Computed values

Q: What does PBEsol on HSE06 geometries give for a B atom occupying a Mg lattice site next to an interstitial H atom (B_Mg–Hᵢ) in MgO (No. 225) (charge +1, spin 1/2, about Cs symmetry, nucleus: Mg with 6 O at 2.03 to 2.12 Å and 1 B at 2.52 Å, 2.52 Å from the atom with the most spin, mean of 2 alike) (remark: this charge is never the stable one)?
A: The quadrupole coupling eQVzz/h of ²⁵Mg is -0.62 MHz and the net spin on the atom (in its Voronoi cell) is 0.004 electrons.